First-principles data

With PET-OMAD-S (machine-learned potential), we obtain for MoSeTe₇W₃ (space group Pm, monoclinic) (remark: doubtful: it includes the strain energy of another functional's geometry) an energy of mixing from W3MoTe8 and W3MoSe8 in the Pm structure of 14.63 meV/atom.
Calculations on MoSe₅Te₃W₃ (space group Pm, monoclinic) with PBE (remark: doubtful: it includes the strain energy of another functional's geometry) yield an energy of mixing from W3MoTe8 and W3MoSe8 in the Pm structure of -9.261 meV/atom.